Simulation summary

Task: estimate the WC result for the gallium rhodium fluoride GaRhF6 [#148].
Answer: mean atomic volume 11.9 Å³ per atom

Q: What does M05-2X give for CaAgAs [F-43m] (on the lattice of CaAgSb)?
A: The theoretical band gap Eg is 2.12 eV.

Task: estimate the v2-sregTM result for La2Rh4FeNiB2 [#139].
Answer: net spin moment 0.18 Bohr magnetons per atom

Task: estimate the HSE06 result for the W-Mo-Mn compound WMo2Mn [#216] (remark: without LO-TO splitting).
Answer: ω_max(Γ) 274 1/cm

Task: estimate the PBEsol result for HgAs4Sb4S [#160].
Answer: DOS near EF (about ±0.2 eV) 0.237 states/eV per atom

Q: What does LDA give for the hafnium zirconium silicide HfZrSi [#129]?
A: The mean atomic volume is 18.2 Å³ per atom.

Task: estimate the LDA result for Mg2STe [I-42d] (remark: doubtful: it includes the strain energy of another functional's geometry).
Answer: enthalpy of formation -1.15 eV atom⁻¹

Task: estimate the LDA result for Al4NPAs2 [#111] (+2% biaxial strain in the (001) plane, other dimensions held).
Answer: DOS near EF (about ±0.2 eV) 0.039 states/eV per atom

Q: What does vdW-DF-cx give for the tungsten carbide W4C3 [#65]?
A: The DOS near EF (about ±0.2 eV) is 0.362 states/eV per atom.

Task: estimate the r2SCAN result for Sr2CuInO3S [#129] (+1.6% biaxial strain in the (001) plane).
Answer: mean atomic volume 16.5 Å³ per atom

Q: What does LDA give for the copper cadmium lead sulfide Cu2CdPbS4 [#121]?
A: The DOS near EF (about ±0.2 eV) is 0.243 states/eV per atom.

Task: estimate the HSE06 result for the Ca-Ni compound Ca2Ni [#140] (remark: doubtful: it includes the strain energy of another functional's geometry).
Answer: enthalpy of formation 0.02 eV atom⁻¹

Task: estimate the PBEsol result for the lead tin selenide PbSn3Se4 [#65].
Answer: mean atomic volume 26.8 Å³ per atom

Task: estimate the PBEsol result for A15 Nb3Bi.
Answer: mean atomic volume 18.7 Å³ per atom

Q: What does r2SCAN give for chalcopyrite CdSnAs2 (+1% uniaxial strain along [110])?
A: The minimum optical phonon frequency ω_min at the Γ point (imaginary modes negative) is 44.83 1/cm.

Task: estimate the PBEsol result for ZrSi5C6 [#146] (on the lattice of TiSi5C6).
Answer: static dielectric constant κ 15.2